Simulation summary

Crystal	Space group	System	Theory	Result
Ba3H5I	Cmcm	(010) surface	r2SCAN	γ_surf 0.30 J/m²
ordered Mg₀.₅Zn₀.₅S	P3m1	-	HSE06	ΔHf -1.19 eV atom⁻¹
SiCH₂	P3m1	-	HSE06	calculated electronic band gap 5.02 eV
ScTiCN	R3m	-	r2SCAN	ΔHf -1.44 eV atom⁻¹
Mo₃NiGe₄	R3	-	PBEsol	calculated electronic band gap 0.00 eV
NaTlIn₂Se₄	R-3m	-	r²SCAN+rVV10	magnetic moment 0.00 μ_B/atom
Rb₃Mg₃H₂Br₇	Cmcm	-	r²SCAN+rVV10	magnetic moment 0.00 μ_B/atom
Rb₂(NO₂)Br	Pbca	-	DD-r²SCANH with spin-orbit coupling	calculated electronic band gap 7.45 eV
Ni₃AuN	Pm-3m	-	OFR2	volume 10.9 Å³/atom
ReTe₃	Im-3	-	r²SCAN+rVV10	ρ 8.83 g/cm³; E_hull (compound itself excluded from the hull) 233 meV per atom; E_coh 3.80 eV atom⁻¹; electronic density of states at the Fermi level N(EF) 0.71 per eV per atom
Y₃Pt₈Al₁₉	P6₃/mmc	(10-11)-oriented surface	r2SCAN	γ_surf 1.69 J/m²
Li₄Sn	I4/m	-	r²SCAN+rVV10	surface energy weighted by Wulff facet area fractions 0.59 J/m²; area fraction of the dominant facet family in the Wulff shape 53 %; flatness of the equilibrium crystal habit 1.03; elongation of the crystal's equilibrium form 1; sphericity (Wulff construction) 0.91; formation energy at a particle size of 5 nm -0.292 eV atom⁻¹
TlGa₃(BO₃)₄	P2₁/c	-	r²SCAN+rVV10	magnetic moment 0.00 μ_B/atom
ordered TaSe₀.₂₅S₁.₇₅	P-3m1	(0001)-oriented surface	r²SCAN+rVV10	γ_surf 0.19 J/m²
YB₃O₆	P2₁/c	(010)-oriented surface	r2SCAN	γ_surf 0.63 J/m²
SiAs₂Se₄	P4₂/m	-	r²SCAN+rVV10	bulk modulus B0 16 GPa